Calculated properties

[GW (G0W0@HSE06)] C2H4N2Se2 in P2_1/c: calculated E_g^dir = 4.027 eV